Calculated properties

crystal; symmetry; case; theory; remark; E_vac − E_VBM [eV]
NaCl-type LiH(110) slab; -; 14.1 Å film; PBE+D3; -; 4.3
lime (CaO); -; (110) facet, 6.8 Å film; r²SCAN; -; 3.9
h-WO3(11-20) slab; P6/mmm; 8.7 Å film; GGA-PBEsol; -; 6.8
InP; -; (110) film, about 8 Å thick, with Bi for the outermost P; HSE; doubtful: the step to a band edge, which was taken from another method's bands, may not hold here; 3.8